First-principles data

With PET-OMAD-S (machine-learned potential), we obtain for Sr₃Ca₃Au₂Hg₂ (Amm2) an enthalpy of formation of -0.56 eV atom⁻¹.